DFT results

DD-PBE0 gives a water interstitial (H2O or 2 OH) in amorphous In-Ga-Zn oxide of atomic ratio In:Ga:Zn = 4:2:3 (at a site beside a void where it rests at charge 0 as two hydroxyls, with O bonded to Zn at 2.02 Å, In at 2.18 Å, In at 2.43 Å, and O bonded to Zn at 2.01 Å, Zn at 2.07 Å, In at 2.42 Å) (remark: a learned potential made the glass; not checked against measurements, and a related check on crystals missed; one site in one model) a ΔE(molecule → 2 OH) of -0.38 eV.

DD-PBE0 predicts that one added water molecule (whole or as two hydroxyls) in amorphous In-Zn oxide (In:Zn = 5:1) (mean over sites beside voids) (remark: a learned potential made the glass; not checked against measurements, and a related check on crystals missed) has a ΔE(molecule → 2 OH) of -0.71 eV.

r2SCAN predicts that one added water molecule (whole or as two hydroxyls) in amorphous Ga-Zn oxide (Ga:Zn = 2:1) (at a site beside a void where it rests at charge 0 as two hydroxyls, with O bonded to Zn at 2.03 Å, Zn at 2.10 Å, Zn at 2.11 Å, and O bonded to Ga at 1.88 Å, Zn at 2.09 Å) (remark: a learned potential made the glass; not checked against measurements, and a related check on crystals missed; one site in one model) has a ΔE(molecule → 2 OH) of -0.26 eV.

HISS gives a water interstitial (H2O or 2 OH) in amorphous In-Ga-Zn oxide of atomic ratio In:Ga:Zn = 5:1:3 (at a site beside a void where it rests at charge 0 as two hydroxyls, with O bonded to Zn at 2.03 Å, In at 2.22 Å, In at 2.31 Å, and O bonded to In at 2.13 Å, In at 2.16 Å, In at 2.43 Å) (remark: a learned potential made the glass; not checked against measurements, and a related check on crystals missed; one site in one model) a ΔE(molecule → 2 OH) of -1.77 eV.